Computed values

Ag8SbAsP in C2
functional: PET-MAD-S 1.6 (machine-learned potential)
remark: doubtful: the cell and its end members may not have kept one structure
ΔH_mix relative to Ag8SbP2 (C2/m) and Ag8SbAs2 (C2/m): 3.898 meV atom⁻¹